{"formula": "Cd2Zn2SSe3", "sg": "Amm2", "xc": "PET-MAD-S 1.6 (machine-learned potential)", "remark": "without LO-TO splitting", "highest zone-center phonon frequency [cm-1]": 269}